With HSE06 on r2SCAN+rVV10 geometries, we obtain for trilayer WS<sub>2</sub>–MoS<sub>2</sub>–WS<sub>2</sub> stacked AbA–BcB–CaC from the bottom up (bottom-up stacking notation, uppercase anions, strained into a commensurate 1×1 cell) (remark: not checked against measurements) a calculated energy band gap of 1.50 eV.
With HSE06 on r2SCAN+rVV10 geometries, we obtain for layered hexagonal GaN co-doped with 4.17 cat% Zn and 4.17 cat% Zr, held flat (relaxed lattice parameters and positions (zero stress), one Ga<sub>44</sub>Zn<sub>2</sub>Zr<sub>2</sub>N<sub>48</sub> SQS, no configurational averaging) (remark: this method missed its lab check) a calculated energy band gap (counting any defect levels) of 2.65 eV.
With HSE06 on r2SCAN+rVV10 geometries, we obtain for SrSnO<sub>3</sub> (perovskite) (pseudomorphic (001) layer, equibiaxial strain -1%, crystal symmetry P21/m) (remark: not checked against measurements) a calculated energy band gap of 3.75 eV.
With DFT-PBEsol, we obtain for Ba-substituted polar orthorhombic Hf<sub>0.5</sub>Zr<sub>0.5</sub>O<sub>2</sub> with Ba on 9.38% of cation sites and 4.69% of the O sites vacant to compensate it (relaxed lattice parameters and positions (zero stress), one Zr<sub>15</sub>Hf<sub>14</sub>Ba<sub>3</sub>O<sub>61</sub> SQS, no configurational averaging) (remark: not checked against measurements; a more distorted form of the stress-free polar phase is lower) a calculated energy band gap (counting any defect levels) of 3.57 eV.
With HSE06 on r2SCAN+rVV10 geometries, we obtain for rock salt Zn0.67Mg0.33O with uncompensated vacancies on 6.25% of the O sites (relaxed lattice parameters and positions (zero stress), one Zn<sub>32</sub>Mg<sub>16</sub>O<sub>45</sub> SQS, no configurational averaging) (remark: this method missed its lab check) a calculated energy band gap (counting any defect levels) of 1.71 eV.
Calculations on the 180° domain wall on (010) in polar orthorhombic (Pca21) ZrO2 (with the tetragonal pattern kept and the polar layers shifted by half a cell) with r2SCAN+rVV10 (remark: not checked against measurements) yield a calculated energy band gap (of a single domain, on the supercell's k-mesh) of 4.41 eV, a calculated energy band gap (with the walls, on the supercell's k-mesh) of 4.38 eV, a VBM position relative to the single-domain VBM of 0.04 eV and a conduction band edge relative to a single domain's of 0.02 eV.
Calculations on a 4-layer stack of BN in Ab Bc Cb Ac stacking (sites lettered from the bottom, anions in capitals) with HSE06 on r2SCAN+rVV10 geometries (remark: not checked against measurements) yield a calculated energy band gap of 5.49 eV.
With DFT-r2SCAN, we obtain for Ge-doped monoclinic ZrO<sub>2</sub> (P21/c) with 6.25% of cation sites substituted (in-plane cell vectors of the polar phase's (111) plane scaled by 0% biaxial strain, own orientation of lowest energy, one special quasi-random Zr<sub>30</sub>Ge<sub>2</sub>O<sub>64</sub> cell) (remark: not checked against measurements; the monoclinic phase is strongly distorted) a calculated energy band gap (counting any defect levels) of 4.43 eV.
With HSE06 on r2SCAN+rVV10 geometries, we obtain for HfO<sub>2</sub>, polar orthorhombic Pca21 structure, O sublattice 1.56% vacant with no charge compensation ((001) film at -2% biaxial strain, Hf32O63 cell, lowest unconstrained path found for polarization reversal in 32 formula units) a calculated energy band gap (at the transition state) of 2.83 eV.
With HSE06 on r2SCAN+rVV10 geometries, we obtain for Ba-doped antipolar orthorhombic Pbca ZrO<sub>2</sub> with 3.12% Ba on the cation sites and 1.56% charge-compensating O vacancies on the O sites (in-plane cell vectors of the polar phase's (001) plane scaled by -2% biaxial strain, own orientation of lowest energy, one special quasi-random Zr<sub>31</sub>BaO<sub>63</sub> cell) (remark: not checked against measurements) a calculated energy band gap (counting any defect levels) of 5.31 eV.
With DFT-PBEsol, we obtain for polar orthorhombic (Pca21) HfO2 with Y on 6.25% of the cation sites and Nb on 6.25% of the cation sites ((001) film at -2% biaxial strain, one quasi-random Hf28Y2Nb2O64 cell) (remark: not checked against measurements) a calculated energy band gap (counting any defect levels) of 3.14 eV.
With HSE06 on r2SCAN+rVV10 geometries, we obtain for tetragonal (P42/nmc) Hf0.5Zr0.5O2 with Ce on 12.5% of the cation sites (clamped to the polar phase's (111) plane at 0% biaxial strain, in its own lowest orientation, one quasi-random Hf14Zr14Ce4O64 cell) (remark: not checked against measurements; the tetragonal cell is distorted, and is tetragonal only on average) a calculated energy band gap (counting any defect levels) of 3.97 eV.
Calculations on lanthanum and tantalum co-doped tetragonal-phase Hf<sub>0.5</sub>Zr<sub>0.5</sub>O<sub>2</sub> (P42/nmc), at 12.5% and 12.5% of cation sites, respectively (relaxed lattice parameters and positions (zero stress), one Hf<sub>12</sub>Zr<sub>12</sub>La<sub>4</sub>Ta<sub>4</sub>O<sub>64</sub> SQS, no configurational averaging) with HSE06 on r2SCAN+rVV10 geometries (remark: not checked against measurements; the tetragonal cell is distorted, and is tetragonal only on average) yield a calculated energy band gap (counting any defect levels) of 5.25 eV.
Calculations on the polar Pca2₁ phase of HfO<sub>2</sub> with 12.5 cat.% Lu and 12.5 cat.% Ta (relaxed lattice parameters and positions (zero stress), one Hf<sub>24</sub>Lu<sub>4</sub>Ta<sub>4</sub>O<sub>64</sub> SQS, no configurational averaging) with r2SCAN+rVV10 (remark: not checked against measurements) yield a calculated energy band gap (counting any defect levels) of 4.00 eV.
With DD-PBE0 on r2SCAN+rVV10 geometries, we obtain for TiO<sub>2</sub> (rutile) ((101) film, in-plane lattice fixed 50% of the way from stress-free to that of RuO<sub>2</sub>, P21/c structure) (remark: not checked against measurements) a calculated energy band gap of 3.02 eV.
Calculations on La-substituted polar orthorhombic Hf<sub>0.5</sub>Zr<sub>0.5</sub>O<sub>2</sub> with La on 6.25% of cation sites and 1.56% of the O sites vacant to compensate it ((001) film, -2% biaxial strain, one Hf<sub>15</sub>Zr<sub>15</sub>La<sub>2</sub>O<sub>63</sub> SQS, lowest-barrier unconstrained switching path found, 32 f.u.) with HSE06 on r2SCAN+rVV10 geometries yield a calculated energy band gap (at the transition state) of 5.30 eV.
With DFT-PBEsol, we obtain for Ca-Zr co-doped wurtzite AlN with 8.33% Ca and 8.33% Zr on the cation sites (relaxed lattice parameters and positions (zero stress), one Al<sub>40</sub>Ca<sub>4</sub>Zr<sub>4</sub>N<sub>48</sub> SQS, no configurational averaging) (remark: the same calculation in HSE06 missed its lab check) a calculated energy band gap (counting any defect levels) of 2.26 eV.
Calculations on an anatase TiO<sub>2</sub> supercell of 8 formula units with 2 Ga and 1 W substituting for Ti (most stable of the configurations tested, unstressed, monoclinic Cm) with HSE06 on r2SCAN+rVV10 geometries (remark: not checked against measurements) yield a calculated energy band gap of 3.79 eV.
Calculations on Sr-doped antipolar orthorhombic Pbca ZrO<sub>2</sub> with 3.12% Sr on the cation sites and 1.56% charge-compensating O vacancies on the O sites (relaxed lattice parameters and positions (zero stress), one Zr<sub>31</sub>SrO<sub>63</sub> SQS, no configurational averaging) with DFT (LDA) (remark: not checked against measurements) yield a calculated energy band gap (counting any defect levels) of 3.70 eV.
Calculations on Ruddlesden-Popper Sr<sub>3</sub>Ti<sub>2</sub>O<sub>7</sub> in which La occupies 2 of the Sr sites and Sc occupies 2 of the Ti sites in each 2-formula-unit cell (lowest-energy config. found, stress = 0, SG P-1) with DFT (LDA) (remark: not checked against measurements) yield a calculated energy band gap of 2.92 eV.
With rev-vdW-DF2 with spin-orbit coupling, we obtain for Janus WSSe (Se-W-S from bottom to top) on monolayer MoSe<sub>2</sub> with AbA CaC stacking (bottom-up stacking notation, uppercase anions, strained into a commensurate 1×1 cell) (remark: not checked against measurements) a calculated energy band gap of 1.12 eV.
With DD-PBE0 on r2SCAN+rVV10 geometries, we obtain for rutile TiO2 with 2 Al for Ti and 1 O vacancy in 8 formula units (lowest arrangement found, (001) film at +1% biaxial strain, space group Cm) (remark: not checked against measurements) a calculated energy band gap of 3.79 eV.
With HSE06 on r2SCAN+rVV10 geometries, we obtain for La,Ce-codoped polar orthorhombic (Pca2_1) ZrO<sub>2</sub> with La on 12.5% and Ce on 6.25% of the cation sites and compensating vacancies on 3.12% of the O sites (relaxed lattice parameters and positions (zero stress), one Zr<sub>26</sub>La<sub>4</sub>Ce<sub>2</sub>O<sub>62</sub> SQS, no configurational averaging) (remark: not checked against measurements; the polar phase is strongly distorted) a calculated energy band gap (counting any defect levels) of 3.47 eV.
Calculations on cation-anion co-doped HfO<sub>2</sub> (Ta on 12.5% of metal sites, N on 6.25% of anion sites) in the antipolar orthorhombic Pbca phase (relaxed lattice parameters and positions (zero stress), one Hf<sub>28</sub>Ta<sub>4</sub>O<sub>60</sub>N<sub>4</sub> SQS, no configurational averaging) with HSE06 on r2SCAN+rVV10 geometries (remark: not checked against measurements) yield a calculated energy band gap (counting any defect levels) of 4.27 eV.